First-principles data

According to DD-PBE0 on HSE06 geometries, the (Ti_Hf + N_i) complex in m-hafnium(IV) oxide (charge 0, spin 1/2, about C1 symmetry, nucleus: Hf with 7 O at 2.05 to 2.54 Å and 1 N at 2.45 Å, 2.45 Å from the atom with the most spin) (remark: hardly checked against measurements for such a metal; this charge is never the stable one; the isotropic part lacks core polarization) has an isotropic ¹⁷⁷Hf hyperfine coupling a of 5.34 MHz and an axial ¹⁷⁷Hf hyperfine coupling b (A∥ = a + 2b) of 2.29 MHz.

At the PBEsol on HSE06 geometries level, the (Al_Si + Sn_Si) complex in α-quartz silicon(IV) oxide (spin-1 center in the +1 charge state, symmetry close to C1) (remark: HSE06, which gave the structure, may spread the hole too far) shows a net spin on all the Al atoms of -0.01 electrons, a net spin on all the O atoms of 2.04 electrons, a net spin on all the Si atoms of -0.02 electrons and a net spin on all the Sn atoms of -0.01 electrons.

At the r2SCAN+rVV10 level, HBr adsorbed on bare Si(111), with adatoms and rest atoms (2×2) (coverage 0.65 per nm², reacted: split into Br (on Si) and H (on Si), 1 Br-H bond opened) (remark: this method missed its lab check; other products may be lower) shows a reactive adsorption energy from the gas (negative if exothermic) of -2.72 eV.

At the PBEsol ΔSCF on r2SCAN geometries level, the (Mg_Al + Si_Al) complex in alpha-aluminum(III) oxide (No. 167) (charge 0, atom: Si with 6 O at 1.80 to 1.84 Å, part of the defect) (remark: such values missed their lab check; the frozen core may make Si's shifts 10 to 20% too large) shows a core-level Si 2p binding-energy shift (relative to Si on Al's site at charge +1) of -0.50 eV.